DFT results

compound & space group & method & result & experiment \\
\hline
AgVO3 & Cmcm & r²SCAN shifted to the HSE06 gap & long-wavelength limit of the optical refractive index n∞ 2.09; high-frequency dielectric constant 4.36; n(589 nm) 2.21; birefringence Δn at long wavelengths 0.137; Δn at 589 nm 0.119; optical absorption edge at 1 μm⁻¹ (direct transitions only) 2.82 eV & - \\
orthorhombic BaPuS₃ & #62 & r²SCAN+rVV10 shifted to the HSE06 gap & long-wavelength limit of the optical refractive index n∞ 2.63; high-frequency dielectric constant 6.90; n(589 nm) 3.44; birefringence Δn at long wavelengths 0.112; Δn at 589 nm 0.511; optical absorption edge at 1 μm⁻¹ (direct transitions only) 1.90 eV & - \\
NaIn2UCl6 & R3 & r²SCAN+U shifted to the HSE06 gap & long-wavelength limit of the optical refractive index n∞ 1.88; high-frequency dielectric constant 3.52; n(589 nm) 1.95; birefringence Δn at long wavelengths 0.004; Δn at 589 nm 0.004; optical absorption edge at 1 μm⁻¹ (direct transitions only) 2.81 eV & - \\
Fe6OF11 & P1 & r²SCAN+U shifted to the HSE06 gap & long-wavelength limit of the optical refractive index n∞ 1.65; high-frequency dielectric constant 2.72; n(589 nm) 1.68; birefringence Δn at long wavelengths 0.120; Δn at 589 nm 0.168; optical absorption edge at 1 μm⁻¹ (direct transitions only) 1.96 eV & - \\
trigonal Li₂TeBr₆ & #162 & r²SCAN shifted to the HSE06 gap with spin–orbit coupling & long-wavelength limit of the optical refractive index n∞ 2.36; high-frequency dielectric constant 5.56; n(589 nm) 2.65; birefringence Δn at long wavelengths 0.068; Δn at 589 nm 0.088; optical absorption edge at 1 μm⁻¹ (direct transitions only) 2.53 eV & - \\
tetragonal NaAcSe₂ & #141 & r²SCAN+rVV10 shifted to the HSE06 gap & long-wavelength limit of the optical refractive index n∞ 2.28; high-frequency dielectric constant 5.19; n(589 nm) 2.41; birefringence Δn at long wavelengths 0.009; Δn at 589 nm 0.013; Abbe number Vd 12 & - \\
triclinic LiBi₂Cl₇ & #2 & r²SCAN+rVV10 shifted to the HSE06 gap & long-wavelength limit of the optical refractive index n∞ 2.03; high-frequency dielectric constant 4.11; n(589 nm) 2.10; birefringence Δn at long wavelengths 0.051; Δn at 589 nm 0.057; Abbe number Vd 19 & - \\
Na4P4O12·4H2O & P-1 & r²SCAN shifted to the HSE06 gap & long-wavelength limit of the optical refractive index n∞ 1.48; high-frequency dielectric constant 2.18; n(589 nm) 1.48; birefringence Δn at long wavelengths 0.025; Δn at 589 nm 0.025; Abbe number Vd 82 & NaH2PO4 (P21/c): refractive index = 1.507 (at 589 nm, middle principal value) \\
trigonal Pa(HPO₃)₂ & #164 & r²SCAN+rVV10 shifted to the HSE06 gap & long-wavelength limit of the optical refractive index n∞ 1.65; high-frequency dielectric constant 2.71; n(589 nm) 1.66; birefringence Δn at long wavelengths 0.054; Δn at 589 nm 0.056; Abbe number Vd 59 & - \\
orthorhombic SrPb₂CdF₈ & #47 & r²SCAN shifted to the HSE06 gap & long-wavelength limit of the optical refractive index n∞ 1.69; high-frequency dielectric constant 2.85; n(589 nm) 1.71; birefringence Δn at long wavelengths 0.005; Δn at 589 nm 0.005; Abbe number Vd 43 & - \\
monoclinic Rb₂MgThTe₄ & #10 & r²SCAN+rVV10 shifted to the HSE06 gap & long-wavelength limit of the optical refractive index n∞ 2.49; high-frequency dielectric constant 6.19; n(589 nm) 2.81; birefringence Δn at long wavelengths 0.167; Δn at 589 nm 0.324; optical absorption edge at 1 μm⁻¹ (direct transitions only) 2.40 eV & - \\
monoclinic Li₂P₂S₆ & #12 & r²SCAN shifted to the HSE06 gap & long-wavelength limit of the optical refractive index n∞ 2.22; high-frequency dielectric constant 4.94; n(589 nm) 2.33; birefringence Δn at long wavelengths 0.234; Δn at 589 nm 0.279; Abbe number Vd 14 & - \\
monoclinic CaAgPdF₆ & #15 & r²SCAN shifted to the HSE06 gap & long-wavelength limit of the optical refractive index n∞ 1.94; high-frequency dielectric constant 3.76; n(589 nm) 2.47; birefringence Δn at long wavelengths 0.154; Δn at 589 nm 0.300; optical absorption edge at 1 μm⁻¹ (direct transitions only) 1.83 eV & - \\
TaS2Br & Cmcm & r²SCAN+rVV10 shifted to the HSE06 gap & long-wavelength limit of the optical refractive index n∞ 3.07; high-frequency dielectric constant 9.44; n(589 nm) 3.22; birefringence Δn at long wavelengths 0.932; Δn at 589 nm 0.774; optical absorption edge at 1 μm⁻¹ (direct transitions only) 1.13 eV & - \\
NiV2O6 & C2/c & r²SCAN+U shifted to the HSE06 gap & long-wavelength limit of the optical refractive index n∞ 2.14; high-frequency dielectric constant 4.58; n(589 nm) 2.23; birefringence Δn at long wavelengths 0.142; Δn at 589 nm 0.155; Abbe number Vd 16 & - \\
monoclinic Pb₂CeMnO₆ & #12 & r²SCAN+U shifted to the HSE06 gap & long-wavelength limit of the optical refractive index n∞ 2.58; high-frequency dielectric constant 6.65; n(589 nm) 2.75; birefringence Δn at long wavelengths 0.114; Δn at 589 nm 0.145; optical absorption edge at 1 μm⁻¹ (direct transitions only) 2.79 eV & - \\